Calculated properties

Formula & System & Functional & Remark & Result \\
\hline
freestanding (001)-oriented HfO$_{2}$ thin film 6 cation layers thick, cut from the ferroelectric orthorhombic Pca2_1 phase & polar axis c, 1×2 cell, with 3 × (OH⁻ added on the positive face and H⁺ added on the negative face) per 52 Å² cell & r²SCAN+rVV10 & not checked against measurements; sensitive to the arrangement of H; the k-mesh can miss a band edge & depth of the bulk conduction band minimum below the vacuum level of the positive polar face 2.45 eV; electron affinity of the P− face measured from the bulk E$_{C}$ 1.71 eV \\
anatase TiO$_{2}$ (001) (bulk I41/amd, free-standing slab, 5 cation layers) & bare & one-shot HSE06 on r²SCAN+rVV10 orbitals and geometries & not checked against measurements; one-shot gaps come out too wide in this compound; the k-mesh can miss a band edge & electron affinity (EA) based on the bulk conduction band edge, averaged over the top and bottom surfaces 3.86 eV \\
substrate-free Hf$_{0.5}$Zr$_{0.5}$O$_{2}$ film 6 cation layers thick, cut parallel to the (100) plane of the monoclinic P21/c crystal & Hf and Zr in alternate planes, with 2 H2O taken up on each face per 27 Å² cell & one-shot HSE06 on r²SCAN+rVV10 orbitals and geometries & not checked against measurements; sensitive to the arrangement of H; the k-mesh can miss a band edge & electron affinity (EA) based on the bulk conduction band edge, averaged over the top and bottom surfaces 2.04 eV \\
slab model of the tetragonal ZrO$_{2}$ (101) surface (P42/nmc, free-standing, 5 cation layers) & indexed on a 3.6 × 3.6 × 5.2 Å cell, bare & r²SCAN+rVV10 & not checked against measurements; the k-mesh can miss a band edge & electron affinity (EA) based on the bulk conduction band edge, averaged over the top and bottom surfaces 3.00 eV \\